Simulation summary

Calculations on NiRh₃Ga (Cmcm) with r2SCAN meta-GGA (remark: metallic, and in good metals electrons carry most of the heat) yield a K/μ of 2.60, a longitudinal wave speed cL of 5.59 km s⁻¹, a transverse speed of sound of 2.82 km s⁻¹, an average acoustic velocity of 3.16 km s⁻¹, a θD of 399 K and a minimum lattice thermal conductivity κ_min of 1.1 W m⁻¹ K⁻¹. With r2SCAN meta-GGA, we obtain for RaNiIO6 (P312) a K/μ of 2.34, a longitudinal wave speed cL of 4.89 km s⁻¹, a transverse speed of sound of 2.55 km s⁻¹, an average acoustic velocity of 2.86 km s⁻¹, a θD of 343 K and a minimum lattice thermal conductivity κ_min of 0.91 W m⁻¹ K⁻¹.